Computed values

| formula | space group | case | theory | remark | result | measured |
|---|---|---|---|---|---|---|
| Zr2HfCN2 | P3m1 | on the lattice of Ti2HfCN2 | GGA-PBEsol | - | mean density of states in a window of roughly ±0.2 eV centred on EF 0.251 states/eV per atom | - |
| Mo2NbTa | No. 10 | - | TPSS | - | mean density of states in a window of roughly ±0.2 eV centred on EF 0.642 states/eV per atom; mean Fermi velocity ⟨vF⟩ 6.193 10⁵ m/s | - |
| NiPtMo | No. 44 | uniaxial [001] strain of -1% | GGA-PBEsol | - | mean density of states in a window of roughly ±0.2 eV centred on EF 0.672 states/eV per atom; mean Fermi velocity ⟨vF⟩ 4.289 10⁵ m/s; energy difference ΔE with respect to the unstrained lattice 1.567 meV per atom; longitudinal stress in uniaxial tension (+) or compression (−) -3.500 GPa | - |
| MoMnAs2Cl2 | No. 8 | +0.8% (001) biaxial strain | rev-vdW-DF2 | - | mean density of states in a window of roughly ±0.2 eV centred on EF 0.524 states/eV per atom; spin polarization near the Fermi level -8.40 %; largest single-site spin moment (m_max) 2.463 μ_B; energy difference ΔE with respect to the unstrained lattice 0.898 meV per atom; ⟨σ∥⟩ (tension positive) 0.718 GPa | - |
| IrMo2 | No. 225 | - | WC | - | mean density of states in a window of roughly ±0.2 eV centred on EF 0.989 states/eV per atom; mean Fermi velocity ⟨vF⟩ 3.766 10⁵ m/s | - |
| AlVC2 | P3m1 | -1% biaxial strain in the (0001) plane | DFT-LDA | - | mean density of states in a window of roughly ±0.2 eV centred on EF 0.264 states/eV per atom | - |
| VTa4CN4 | No. 8 | - | GGA-PBEsol | - | mean density of states in a window of roughly ±0.2 eV centred on EF 0.394 states/eV per atom | - |
| Nb4HfC2N3 | No. 160 | at 16 GPa | GGA-PBEsol | - | mean density of states in a window of roughly ±0.2 eV centred on EF 0.307 states/eV per atom | - |
| fcc silver | - | - | TPSS | doubtful | mean density of states in a window of roughly ±0.2 eV centred on EF 0.261 states/eV per atom | - |
| Cd2NF | No. 164 | - | DFT-LDA | - | mean density of states in a window of roughly ±0.2 eV centred on EF 0.213 states/eV per atom; mean Fermi velocity ⟨vF⟩ 2.131 10⁵ m/s | - |
| Pt2IrPd3Ge3 | No. 6 | - | GGA-PBE | - | mean density of states in a window of roughly ±0.2 eV centred on EF 0.313 states/eV per atom | - |
| Na3InO2 | No. 47 | - | GGA-PBEsol | - | mean density of states in a window of roughly ±0.2 eV centred on EF 0.229 states/eV per atom | - |
| LiIn3 | Pm-3m | on the lattice of YIn3 | WC | doubtful | mean density of states in a window of roughly ±0.2 eV centred on EF 0.484 states/eV per atom; mean Fermi velocity ⟨vF⟩ 10.09 10⁵ m/s | - |
| ZnLi | No. 166 | - | AM05 | - | mean density of states in a window of roughly ±0.2 eV centred on EF 0.320 states/eV per atom; mean Fermi velocity ⟨vF⟩ 9.820 10⁵ m/s | - |
| AlGaNAs | No. 156 | -3% (0001) biaxial strain | WC | - | mean density of states in a window of roughly ±0.2 eV centred on EF 0.191 states/eV per atom | - |
| Si4C | No. 8 | +1% biaxial (0001) strain at constant perpendicular cell length | r2SCAN+D3(BJ) | - | mean density of states in a window of roughly ±0.2 eV centred on EF 0.079 states/eV per atom | - |
| NiCo2Fe | No. 123 | using the FePt2Ni cell parameters | r2SCAN meta-GGA | - | mean density of states in a window of roughly ±0.2 eV centred on EF 1.142 states/eV per atom; mean Fermi velocity ⟨vF⟩ 2.847 10⁵ m/s; spin polarization near the Fermi level -73.48 %; largest single-site spin moment (m_max) 3.139 μ_B | - |
| ReNbS2Se2 | No. 187 | - | PBE+D3(BJ) | - | mean density of states in a window of roughly ±0.2 eV centred on EF 0.741 states/eV per atom | - |
| TiZrGe2 | No. 166 | - | rev-vdW-DF2 | - | mean density of states in a window of roughly ±0.2 eV centred on EF 0.271 states/eV per atom | - |
| Fe2Co3Pt | Cmmm | +1.6% biaxial strain in the (100) plane, other dimensions held | GGA-PBEsol | - | mean density of states in a window of roughly ±0.2 eV centred on EF 0.897 states/eV per atom; spin polarization near the Fermi level -65.90 %; largest single-site spin moment (m_max) 2.762 μ_B; energy difference ΔE with respect to the unstrained lattice 9.359 meV per atom; ⟨σ∥⟩ (tension positive) 7.866 GPa | - |
| bcc gold | - | - | revTPSS | doubtful | mean density of states in a window of roughly ±0.2 eV centred on EF 0.278 states/eV per atom | - |
| MoNbTa2C4 | No. 8 | +1.6% (001) biaxial strain | optB88-vdW | - | mean density of states in a window of roughly ±0.2 eV centred on EF 0.325 states/eV per atom | - |
| Heusler InCu2Lu | No. 225 | - | GGA-PBEsol | - | mean density of states in a window of roughly ±0.2 eV centred on EF 0.331 states/eV per atom; mean Fermi velocity ⟨vF⟩ 7.043 10⁵ m/s | - |
| In2SbF | No. 187 | - | LDA+SOC | doubtful | mean density of states in a window of roughly ±0.2 eV centred on EF 0.424 states/eV per atom | - |
| MoVC2 | No. 123 | +2.25% (110) biaxial strain | GGA-PBE | - | mean density of states in a window of roughly ±0.2 eV centred on EF 0.613 states/eV per atom; mean Fermi velocity ⟨vF⟩ 4.968 10⁵ m/s; energy difference ΔE with respect to the unstrained lattice 20.87 meV per atom; ⟨σ∥⟩ (tension positive) 14.48 GPa | - |
| KBiNb2O6 | Amm2 | - | GGA-PBEsol | - | mean density of states in a window of roughly ±0.2 eV centred on EF 0.390 states/eV per atom | - |
| famatinite Cu3SbS4 | - | -1% (001) biaxial strain | GGA-PBEsol | - | mean density of states in a window of roughly ±0.2 eV centred on EF 0.242 states/eV per atom; energy difference ΔE with respect to the unstrained lattice 1.014 meV per atom; ⟨σ∥⟩ (tension positive) -0.818 GPa | - |
| InSbS4 | No. 65 | at 2 GPa | PBE+D3(BJ) | doubtful | mean density of states in a window of roughly ±0.2 eV centred on EF 0.224 states/eV per atom | - |
| InAg | No. 221 | - | AM05 | - | mean density of states in a window of roughly ±0.2 eV centred on EF 0.396 states/eV per atom; mean Fermi velocity ⟨vF⟩ 12.08 10⁵ m/s | - |
| ilmenite FeTiO3 | No. 148 | -1.2% (0001) biaxial strain | DFT-LDA | - | mean density of states in a window of roughly ±0.2 eV centred on EF 0.363 states/eV per atom; spin polarization near the Fermi level -100 %; largest single-site spin moment (m_max) 3.632 μ_B; energy difference ΔE with respect to the unstrained lattice 3.488 meV per atom; ⟨σ∥⟩ (tension positive) -4.785 GPa | unstrained FeTiO3 (ilmenite, R-3): ordered moment = 4 μB (for Fe) |
| SbFeCTe | No. 31 | using the RuFeCTe cell parameters | GGA-PBE | - | mean density of states in a window of roughly ±0.2 eV centred on EF 0.473 states/eV per atom; largest single-site spin moment (m_max) 0.342 μ_B | - |
| PdPtFe2 | No. 47 | using the Fe2PtNi cell parameters | GGA-PBE | - | mean density of states in a window of roughly ±0.2 eV centred on EF 0.593 states/eV per atom; mean Fermi velocity ⟨vF⟩ 4.720 10⁵ m/s; spin polarization near the Fermi level -30.44 %; largest single-site spin moment (m_max) 2.753 μ_B | - |